Q: What does r²SCAN+rVV10 give for phenol adsorbed on Si(111), with one H on each top Si atom (molecular adsorption, coverage 0.87 nm⁻²)?
A: The shortest nonbonded distance from adsorbate H to surface H is 2.15 Å.